Simulation summary

* SnZn<sub>2</sub>Ir<sub>4</sub>Fe (P4/mmm): HSE06 calculated band gap 0.0 eV
* C<sub>12</sub>H<sub>10</sub>N<sub>2</sub>O (Pc): r2SCAN+rVV10 calculated band gap 2.8 eV
* KLiMoO<sub>4</sub>·H<sub>2</sub>O (Pbca): HSE06 calculated band gap 6.1 eV
* LiBH3 (C2/m): HSE06 calculated band gap 6.2 eV
* PaCrF<sub>6</sub> (I4/mmm): HSE06 calculated band gap 3.4 eV
* NaMnVO4 (Cmcm): HSE06 calculated band gap 3.8 eV
* Pb<sub>2</sub>Tl<sub>3</sub>Br<sub>8</sub> (C2/m): HSE06 calculated band gap 0.0 eV
* V<sub>3</sub>Si<sub>2</sub>O<sub>8</sub> (Pc): HSE06 calculated band gap 1.7 eV